Simulation summary

Q: What does DFT (r2SCAN) give for Bi substituting for Sb in InGaAsSb (P2221) (1 in 8)?
A: The substitution energy is 0.48 eV.

Q: What does hybrid DFT (HSE06) give for substitutional selenium on the tellurium site (Se$_{\mathrm{Te}}$) (3-fold site) in SnSb$_{2}$Te$_{4}$ (R-3m, No. 166) (substituted fraction x = 1/16) (remark: doubtful: it includes the strain energy of another functional's geometry)?
A: The substitution energy is -0.06 eV.

Task: estimate the DFT-PBEsol result for substitutional ruthenium on the silicon site (Ru$_{\mathrm{Si}}$) in Zr$_{2}$Si (I4/mcm, No. 140) (substituted fraction x = 1/8).
Answer: substitution energy 1.95 eV

Task: estimate the DFT-PBEsol result for substitutional zinc on the molybdenum site (Zn$_{\mathrm{Mo}}$) in Mo$_{3}$Ir (Pm-3n, No. 223) (substituted fraction x = 1/24).
Answer: substitution energy 0.45 eV

Task: estimate the DFT (LDA) result for Au substituting for Pt in Ba2PtZn2 (C2/m) (1 in 6) (remark: doubtful: it includes the strain energy of another functional's geometry).
Answer: substitution energy 0.44 eV

Q: What does SevenNet-l3i5 (machine-learned potential) give for substitutional iron on the indium site (Fe$_{\mathrm{In}}$) (site 3 of 4) in In$_{4}$NP$_{2}$As (P1, No. 1) (substituted fraction x = 1/16)?
A: The substitution energy is 0.98 eV.

Task: estimate the r2SCAN+D3(BJ)-ATM result for substitutional antimony on the selenium site (Sb$_{\mathrm{Se}}$) in chalcopyrite CuInSe$_{2}$ (I-42d, No. 122) (substituted fraction x = 1/16) (remark: doubtful: it includes the strain energy of another functional's geometry).
Answer: substitution energy 1.53 eV

Q: What does hybrid DFT (HSE06) give for substitutional antimony on the rhodium site (Sb$_{\mathrm{Rh}}$) in Nb$_{3}$Rh (Pm-3n, No. 223) (substituted fraction x = 1/8)?
A: The substitution energy is 0.66 eV.

Q: What does DFT (r2SCAN) give for substitutional vanadium on the silicon site in K2NiF4-type Ca$_{2}$SiO$_{4}$ (substituted fraction x = 1/9)?
A: The substitution energy is 0.85 eV.

Q: What does DFT (r2SCAN) give for substitutional chlorine on the oxygen site (Cl$_{\mathrm{O}}$) in ZrTi$_{2}$PdO (I4/mcm, No. 140) (substituted fraction x = 1/6) (remark: doubtful)?
A: The substitution energy is 5.68 eV.

Q: What does optB88-vdW give for substitutional zinc on the tantalum site (Zn$_{\mathrm{Ta}}$) (site 2 of 2) in 4Hb-TaS$_{2}$ (P6$_{3}$/mmc, No. 194) (substituted fraction x = 1/12) (remark: doubtful: it includes the strain energy of another functional's geometry)?
A: The substitution energy is 3.42 eV.

Task: estimate the PBEsol+D3 result for substitutional iodine on the tellurium site (I$_{\mathrm{Te}}$) (site 2 of 6) in CsSiTe$_{3}$ (Cc, No. 9) (substituted fraction x = 1/24) (remark: doubtful: it includes the strain energy of another functional's geometry).
Answer: substitution energy -0.33 eV

Task: estimate the HSE06+D3(BJ) result for substitutional aluminum on the silicon site (Al$_{\mathrm{Si}}$) in SiBiSe$_{3}$ (R-3, No. 148) (substituted fraction x = 1/6) (remark: doubtful: it includes the strain energy of another functional's geometry).
Answer: substitution energy 0.11 eV

Q: What does MACE-MPA-0 (machine-learned potential) give for Ta substituting for Ti in L12 TiIr3 (Pm-3m) (1 in 8)?
A: The substitution energy is 0.13 eV.

Q: What does OFR2 give for substitutional iron on the niobium site (Fe$_{\mathrm{Nb}}$) in A15 Nb$_{3}$Ge (substituted fraction x = 1/24) (remark: doubtful: it includes the strain energy of another functional's geometry)?
A: The substitution energy is 0.37 eV.

Q: What does hybrid DFT (HSE06) give for Mg substituting for Ge (4-fold site) in Al6Ge5 (R-3c) (1 in 20)?
A: The substitution energy is 2.03 eV.